Simulation summary

tungsten titanium telluride W2TiTe6 in P-6m2, no. 187 / LAK / electronic DOS in a window of about ±0.2 eV centered on the Fermi energy 0.169 states/eV per atom